{"formula": "Bi2 La4 O1", "sg": "I4/mmm, No. 139", "xc": "r2SCAN+rVV10", "average volume per atom [Å^3/atom]": 30}
{"formula": "Co1 Ge1 Ni1 Ti1", "sg": "I-4m2, No. 119", "xc": "r²SCAN", "average volume per atom [Å^3/atom]": 12}
{"formula": "Br2 I1 O1 Rb5", "sg": "Immm, No. 71", "xc": "r2SCAN+rVV10", "average volume per atom [Å^3/atom]": 38}
{"formula": "Au1 Ba1 P1 Sr1", "sg": "F-43m, No. 216", "xc": "r2SCAN+rVV10", "average volume per atom [Å^3/atom]": 28}
{"formula": "Mg5 Pd6 Zn1", "sg": "Immm, No. 71", "xc": "r²SCAN", "average volume per atom [Å^3/atom]": 15}
{"formula": "Ni1 Rh2 Ru1", "sg": "P4/mmm, No. 123", "xc": "r²SCAN", "average volume per atom [Å^3/atom]": 13}
{"formula": "Pd3 Sb1 Te1", "sg": "Pmc21, No. 26", "xc": "r²SCAN", "average volume per atom [Å^3/atom]": 21}
{"formula": "Ag2 Al2 Au7", "sg": "Imm2, No. 44", "xc": "r²SCAN", "average volume per atom [Å^3/atom]": 17}